{"compound": "trigonal NbMo₂", "space_group": "P3̄m1", "system": "[11̄00]–[0001] shear strain: +1.5%", "method": "PET-OMat-S (machine-learned potential)", "remark": "without LO-TO splitting", "maximum zone-center phonon frequency (no LO-TO splitting) [cm-1]": 232}
{"compound": "ThB12", "space_group": "Fm-3m", "system": "at 5 GPa", "method": "SevenNet-l3i5 (machine-learned potential)", "remark": "without LO-TO splitting", "maximum zone-center phonon frequency (no LO-TO splitting) [cm-1]": 943}
{"compound": "cubic Ga₄PAs₃", "space_group": "P4̄3m", "system": "in the unit cell of In₄PAs₃", "method": "GFN1-xTB (tight binding)", "remark": "without LO-TO splitting", "maximum zone-center phonon frequency (no LO-TO splitting) [cm-1]": 221}
{"compound": "cubic Mg₄ZrSnO₈", "space_group": "F4̄3m", "method": "DFT-PBEsol", "remark": "without LO-TO splitting", "maximum zone-center phonon frequency (no LO-TO splitting) [cm-1]": 760}
{"compound": "trigonal Cd₃SeTe₂", "space_group": "P3m1", "system": "at 1.5 gigapascals", "method": "DFT (LDA)", "remark": "without LO-TO splitting", "maximum zone-center phonon frequency (no LO-TO splitting) [cm-1]": 195}
{"compound": "Li2SrGa2", "space_group": "I4/mmm", "system": "+3% biaxial strain in the (001) plane, other dimensions held", "method": "DFT-PBE", "remark": "without LO-TO splitting", "maximum zone-center phonon frequency (no LO-TO splitting) [cm-1]": 309}
{"compound": "trigonal titanium disulfide", "space_group": "P3̄m1", "system": "(0001) plane strained biaxially by +3%, remaining dimensions unchanged", "method": "DFT (LDA)", "remark": "without LO-TO splitting", "maximum zone-center phonon frequency (no LO-TO splitting) [cm-1]": 355}
{"compound": "tetragonal BaPbTi₂O₆", "space_group": "P4mm", "method": "DFT-PBE", "remark": "without LO-TO splitting", "maximum zone-center phonon frequency (no LO-TO splitting) [cm-1]": 737}